Calculated properties

Calculations on the splitting of surface-bound SiH₃Cl into adsorbed SiH₂Cl and one hydrogen adatom on the silicon-terminated (112) face of tetragonal MoSi₂ precovered with 6.5 bromine atoms per square nanometer (A = 1.24 nm²) with rev-vdW-DF2 (remark: not checked against measurements; the surface itself rearranges; the layer rearranges into a higher form than its reference, and a lower one may exist; the layer has a lower arrangement that the search missed) yield a ΔE_rxn (species adsorbed separately) of 0.09 eV. With r²SCAN, we obtain for osmium impurity atoms dissolved in divanadium nitride (space group P-31m, trigonal) (chemical potentials bounded by the elemental phases or spontaneous vacancy formation, competing compounds not considered) (remark: not checked against measurements) a V-rich equilibrium activation enthalpy of interstitial diffusion, with its most stable site as the zero of energy of 5.20 eV and a N-rich equilibrium activation enthalpy of interstitial diffusion, with its most stable site as the zero of energy of 6.84 eV. Calculations on the vapor-phase conversion of GeCl₄ and GeH₄ into GeHCl₃ and GeH₃Cl by exchange of ligands with ωB97X-D3(BJ) yield a r(Ge–Cl) of the reacting bond in the first reactant of 2.11 Å, a Ge-Cl Mayer BO (reacting bond, reactant 1) of 1.12, a q(Ge) (Hirshfeld, reactant 1) of 0.42 e, a R_Ge–H (reacting bond in reactant 2) of 1.53 Å, a Mayer's bond order for the reacting germanium-hydrogen bond in the second-listed reactant of 0.96 and a Hirshfeld charge of the germanium atom in the second reactant of 0.24 e. With PBEsol on r2SCAN+rVV10 geometries, we obtain for rutile TiO2 with 1 Sc for Ti and 1 V for Ti in 16 formula units (lowest arrangement found, stress-free, space group Cm, the ideal rutile cell's axes a ≤ b) (remark: this method missed its lab check) a high-frequency dielectric constant along a of 7.19, a high-frequency dielectric constant along b of 7.19 and an optical permittivity ε∞ along c of 8.48. Calculations on the gas-phase DEA pathway of BCl₂(NC₄H₈) with BCl₂⁻ as the ionic fragment and NC₄H₈ as the neutral fragment (ligand: pyrrolidino) with CCSD(T)//ωB97X-D3(BJ) (remark: not checked against measurements) yield a 0 K thermochemical threshold energy of 4.01 eV. With r2SCAN on HSE06 geometries, we obtain for a pair made of a P dopant on a Si site and a vanadium dopant on a Si site in 4H-carborundum (space group P6₃mc, hexagonal) (4H polytype, charge +1, spin 1/2, on the quasi-cubic site of Si and the quasi-cubic site of Si, about C1 symmetry, nucleus: C with 3 Si at 1.87 to 1.89 Å and 1 V at 1.95 Å, 1.95 Å from the atom with the most spin) (remark: in a test radical the isotropic part was over 25% off the all-electron value) an isotropic ¹³C hyperfine coupling constant of -17.4 MHz and a dipolar part of the ¹³C hyperfine interaction, (A∥ − A_iso)/2 of 0.90 MHz. With HSE06, we obtain for a pair made of a C dopant on an O site and an O monovacancy in β-gallium sesquioxide (charge state -1, total spin 1/2, on two O sites coordinated by 3 and 4 Ga atoms at average distances of 1.91 and 2.01 Å respectively, approximate point group Cs) (remark: this charge is never the stable one) a net spin magnetization summed over all C sites of 0.05 electrons, a net spin magnetization summed over all Ga sites of 0.63 electrons and a net spin magnetization summed over all O sites of 0.32 electrons. With ωB97M-V/C-PCM//B3LYP-D4, we obtain for the aqueous cleavage of the Si-N bond of Si(OSiH3)2(NH2)-NHSiH3 (a cluster model of silicon oxynitride) by water (helped by NH3) (3 further explicit waters, etchant at 1 mol/L, associative path) (remark: this method missed its lab check; in ωB97M-V/SMD it lies below a neighboring minimum, so is no barrier from that side) a free energy of the H-transfer transition state TS3 relative to the isolated reactants at 25 °C of 23.6 kJ/mol. Calculations on the aqueous cleavage of the Si-N bond of Si(NH2)3-NH2 (a cluster model of silicon nitride) by acid hydrolysis with H3O⁺ (6 further explicit waters, etchant at 1 mol/L, associative path) with LC-ωPBE-D3(BJ)/SMD//B3LYP-D4 (remark: this method missed its lab check) yield a ΔG of the reactant complex vs. separated reactants (25 °C) of -27.4 kJ/mol, a Gibbs free energy of the first transition state (Si-O bond formation) relative to the separated reactants at 25 °C of -13.3 kJ/mol, a Gibbs energy change from the separated reactants to the first intermediate (adduct) at 25 °C of -37.0 kJ/mol, a relative Gibbs energy of the adduct INT2 (25 °C, separated reactants as zero) of -18.0 kJ/mol, a Gibbs energy ΔG at 25 °C of the third intermediate (an adduct) referenced to infinitely separated reactants of -95.7 kJ/mol and a Gibbs free energy of the fourth transition state (Si-N bond cleavage) relative to the separated reactants at 25 °C of -52.4 kJ/mol. With r2SCAN+rVV10 on rev-vdW-DF2 geometries, we obtain for an ordered monolayer of the phosphonic acid C10H6F17O3P (R-PO(OH)2 → RPO3H* + ½ H2, R = 1H,1H,2H,2H-perfluorodecyl) on bare Al(111) surface (areal density 2.9 nm⁻², 1-molecule supercell) (remark: not checked against measurements; a thicker slab binds a little more weakly) a per-molecule reaction energy ΔEr (from the uncoated surface and gaseous reactant, ΔEr < 0 favorable) of -3.24 eV. With r²SCAN, we obtain for ZnO, layered hexagonal, buckling suppressed by constraint, Be dopant on 8.33% of cation sites (0% biaxial strain relative to the wurtzite phase's (0001) plane, one Zn₄₄Be₄O₄₈ SQS cell) (remark: not checked against measurements) a film energy relative to the wurtzite-type film of 239.6 meV per formula unit. Calculations on a pair made of an O dopant on a N site and a S dopant on a N site in c-boron nitride (charge +1, spin 1/2, about Cs symmetry, nucleus: S with 4 B at 1.70 to 1.79 Å, part of the defect, 1.7 Å from the atom with the most spin) with r2SCAN on HSE06 geometries (remark: this charge is never the stable one) yield a ³³S quadrupolar coupling constant CQ of -1.58 MHz and an integrated spin magnetization in the atom's Voronoi volume of 0.053 electrons. Calculations on the etch step (*As)(*Br)GaBr2 → the surface without it + GaBr3(g) (GaBr3 leaving; once the site has reacted with 3 Br2) on clean GaAs(110) surface (in-plane cell area of 1.35 nm²) with r2SCAN+rVV10 (remark: its k-points omit Γ, so the gap may be too wide) yield a pre-reaction highest occupied energy level of the slab with respect to vacuum of -6.20 eV, a position of the slab's lowest empty level prior to reaction, with the vacuum level set to zero of -4.69 eV, a vacuum-aligned highest occupied level of the product slab, free of gaseous products of -5.72 eV and a lowest unoccupied eigenvalue of the reacted slab, referenced to the vacuum level, with no gas-phase products present of -4.20 eV. With r²SCAN, we obtain for a Mg dopant on a Ni site in Ni₂Al₃ (space group P-3m1, trigonal) (chemical potentials bounded by the elemental phases or spontaneous vacancy formation, competing compounds not considered) (remark: not checked against measurements) a solution energy of Mg under Ni-rich conditions, relative to bulk Mg of 2.71 eV and a solution energy of Mg under Al-rich conditions, relative to bulk Mg of 1.11 eV. With r2SCAN+rVV10, we obtain for the reaction S-H* + WF6 → S-WF5* + HF (first ligand exchange) on Ge(100)-(2×1) with 0.5 ML SH and 0.5 ML H, one of each per dimer, every SH on the same side of the dimer row (surface supercell of 1.28 nm²) (remark: not checked against measurements) an E_ads before reaction (negative = bound) of -0.34 eV, an overall reaction energy, from separated reactants to separated products of 0.28 eV, an E(adsorbed products) − E(separated reactants), before desorption of 0.06 eV and an energy cost of desorbing the gaseous product from the surface of 0.22 eV. With harmonic transition-state theory on rev-vdW-DF2, we obtain for the reaction Sc(Me-amd)Cp2* → Sc(CH3NC(CH3)NCH2)Cp2* + H* on Al/Sc-terminated Al3Sc(111) precovered with 6.9 H per nm² (2.03 nm² cell, Me-amd: N,N'-dimethylacetamidinate) (remark: this method missed its lab check on clean surfaces' barriers; the search may have missed a lower arrangement of the layer; may be too fast, as any rise to the separated fragments isn't counted) a decadic logarithm of the forward rate coefficient in s⁻¹ at 200 °C of -0.8, a decadic logarithm of the forward rate coefficient in s⁻¹ at 300 °C of 1.4, a decadic logarithm of the forward rate coefficient in s⁻¹ at 400 °C of 3.0 and a log10 of the unblocked reaction probability per gas-surface encounter at 300 °C (no blocking by the layer) of -9.7. Calculations on a Cl atom (bonded to Si, and to Ti of the surface; Cl-Si 2.35 Å, Cl-surface Ti 2.52 Å; one of 2 alike) of intact adsorbed SiMeCl3 on clean TiN(100) (coverage 0.86 × 10¹⁴ cm⁻²) with r2SCAN ΔSCF on r2SCAN+rVV10 geometries (remark: not checked against measurements; at best metastable, as a reacted form is lower) yield a core-level Cl 2p3/2 binding-energy shift (relative to Cl bonded to Si in gaseous SiMeCl3, after adding the adsorbate-free surface's work function) of -3.99 eV, an initial-state part of the Cl 2p3/2 shift (relative to Cl bonded to Si in gaseous SiMeCl3, after adding the adsorbate-free surface's work function) of -1.58 eV and a final-state (screening) part of the Cl 2p3/2 shift (relative to Cl bonded to Si in gaseous SiMeCl3, after adding the adsorbate-free surface's work function) of -2.41 eV. With r2SCAN+rVV10, we obtain for HfO₂ in the tetragonal P42/nmc structure with Se substituted on 1.56% of the anion sites (fully relaxed Hf₃₂O₆₃Se supercell) (remark: the tetragonal cell is distorted, and is tetragonal only on average; the cell is held, and may deform if free) an effective IR-active phonon frequency of 216 1/cm. Calculations on the protolytic elimination of HCl from MoCl₃F + HF to form MoCl₂F₂ in the gas phase with PBE0-D3(BJ)//ωB97X-D3(BJ) (remark: the same calculation in ωB97M-V missed its lab check on activation energies) yield a Δ‡H at 298 K (triplet PES, referenced to separated reactants) of 39.8 kJ/mol. With optB88-vdW on rev-vdW-DF2 geometries, we obtain for an ordered monolayer of the carboxylic acid C7H5F9O2 (R-COOH → RCOO* + ½ H2, R = 1H,1H,2H,2H-perfluorohexyl) on bare Pt(111) surface (areal density 3 nm⁻², 1-molecule supercell) (remark: not checked against measurements; noisy by about 0.05 eV) a surface work function prior to functionalisation of 6.00 eV. Calculations on a free-standing ZrO₂ slab (parent phase: tetragonal P42/nmc, orientation: (101), cation layers: 5) (4 O removed from each face of the 45 Å² slab cell with 2 F added for each one, indexed using cell edges of 3.6, 3.6 and 5.2 Å) with r2SCAN on r2SCAN+rVV10 geometries (remark: not checked against measurements; it may have no barrier to the lower form; only metastable) yield an absolute vacuum-level difference between the two surfaces of 0.02 eV. Calculations on an In atom (bonded to 6 O; 3.89 Å from the defect) at an O vacancy (charge 0; the missing O was bonded to 4 In; nearest metals In at 1.6 Å, In at 2.2 Å, In at 2.2 Å, In at 2.6 Å and In at 3.6 Å) in amorphous In-Ga oxide (In:Ga = 2:1) with LAK on r2SCAN geometries (remark: such values missed their lab check, which had only other elements; a learned potential made the glass) yield a ¹¹⁵In quadrupolar coupling constant C_Q of -114 MHz. Calculations on adsorbed atomic O on p(2×2) asymmetric-dimer phase of clean Si₀.₅Ge₀.₅(100) (coverage 0.82 × 10¹⁴ cm⁻²) with r2SCAN on r2SCAN+rVV10 geometries (remark: one random arrangement of the alloy; a bond of the surface opens) yield a vacuum level (VL) shift due to the adsorbate, referenced to the adsorbate-free surface of 0.00 eV. Calculations on interstitial Ir in beta-Si3N4 (space group P63/m) (charge +1, spin 1, about S6 symmetry, nucleus: Ir with 6 N at 2.46 Å and 6 Si at 2.81 Å, part of the defect and with the most spin) with r2SCAN on HSE06 geometries (remark: transition-metal guests' couplings missed their lab check; the orbital term is left out, and may be large; the isotropic part lacks core polarization; in a test radical the isotropic part was over 25% off the all-electron value) yield an anisotropic ¹⁹³Ir hyperfine constant b (A∥ = a + 2b) of -6.32 MHz. Calculations on B2H6 adsorbed on bare monoclinic HfO2(001) (coverage 0.95 per nm², intact) with HSE06-D3//r2SCAN+rVV10 (remark: not checked against measurements; the surface is metastable, as it has a lower form; at best metastable, as a reacted form is lower in r2SCAN+rVV10; a bond of the surface opens) yield an electronic adsorption energy ΔE_ads, exothermic negative of -0.97 eV. Calculations on near-interfacial O_i defect in an a-Al₂O₃/a-In₃GaZn₂O₈ stack (2.5 Å into the amorphous In3GaZn2O8 from interface 2, bonded to 1 Ga + 2 In + 1 Zn at charge +1, bonded to 3 In + 1 Zn at charge -2) with HSE06 (remark: one site in one model) yield a net spin magnetic moment in charge state 0 of 0.00 μB, an O–Zn bond length, the shortest bond of the O atom, in charge state 0 of 1.942 Å and an IAO-based partial atomic charge on O at total charge 0 of -0.94 e. With RPBE//rev-vdW-DF2, we obtain for HCHO* → HCO* + H* on Cp-precovered Rh(111) (1.9 Cp/nm²) (A = 1.57 nm²) (remark: the clean surface's cell may differ in width) a transition-state destabilization relative to the clean surface, both energies referenced to the gas (positive = less stable) of 0.08 eV. With HSE06 on r2SCAN geometries, we obtain for GaN (P63mc) with As on 6.25% of the N sites (2.7×10²¹ cm⁻³) (periodic array of neutral dopants, at the undoped r2SCAN lattice, no spin-orbit coupling) (remark: not checked against measurements; the valence band edge is ill-defined) a calculated Ē(As p, gap) − EV of 0.10 eV, a calculated As p gap-state band bottom, measured from the valence-band maximum of -0.02 eV, a calculated top of the in-gap As p band, measured from the valence band maximum of 0.19 eV, an occupation of the in-gap As p state of 100 % and an As-projected weight of the As p-derived gap state of 29 %. With harmonic transition-state theory on rev-vdW-DF2, we obtain for the elementary step Mo(CH₂CHCH₂)₄* → Mo(CH₂CHCH₂)₃(CH₂CHCH)* + H* on O-covered Mo(110) with 11.4 preadsorbed O atoms per nm² (A = 1.75 nm²) (remark: this method missed its lab check on clean surfaces' barriers; the layer has a lower arrangement that the search missed; the layer rearranges into a higher form than its reference, and a lower one may exist; a lower path may have been missed; may be too fast, as any rise to the separated fragments isn't counted) a decadic logarithm of the forward rate coefficient in s⁻¹ at 200 °C of 0.3, a decadic logarithm of the forward rate coefficient in s⁻¹ at 300 °C of 2.5, a decadic logarithm of the forward rate coefficient in s⁻¹ at 400 °C of 4.2 and a log10 of the unblocked reaction probability per gas-surface encounter at 300 °C (no blocking by the layer) of -5.8. Calculations on antipolar Pbca-Hf₀.₅Zr₀.₅O₂ with 6.25% of the host cations replaced by lutetium and 1.56% of the oxygen sites left vacant to compensate (in-plane lattice fixed to the polar phase's (111) plane at +2% biaxial strain, most stable orientation of this phase, one Hf₁₅Zr₁₅Lu₂O₆₃ special quasirandom structure) with LDA (remark: not checked against measurements) yield a ΔE vs. polar Pca21 film of -9.1 meV per formula unit. With PBE0-D3(BJ) on r2SCAN+rVV10 geometries, we obtain for the reaction Ge-Se + H2O → Ge-OH + H-Se of one molecule with one Ge-Se bond in amorphous phase of GeSe₂ (single 2.41 Å bond picked for low TS energy, attacked Ge 4-fold coordinated by Se, leaving Se 2-fold coordinated by Ge, bond angle at that Se 108°) (remark: a learned potential made the glass; the highest of 2 saddles) a calculated electronic gap of the cell at k = 0 in the transition state (TS) of 2.27 eV. With HSE06, we obtain for an Al vacancy near the interface of SiO2 on the polar faces of Al0.25Ga0.75N (5.9 Å into the Al0.25Ga0.75N from interface 1, the metal face, (0001), of Al0.25Ga0.75N against SiO2, at a site bonded to 4 N) (remark: one site in one model) a net spin magnetic moment in charge state -3 of 0.00 μB and a shortest N-N distance across the vacancy in charge state -3 of 3.52 Å.